Calculated properties

* NbCrP in No. 62: LAK net magnetic moment 0.65 μB per atom